Within MACE-MPA-0 (machine-learned potential), RuTiScLaO6 (R3) (remark: doubtful: the cell and its end members may not have kept one structure) is found to have an energy of mixing from LaScTi2O6 and LaScRu2O6 in the R3 structure of -57.06 meV/atom.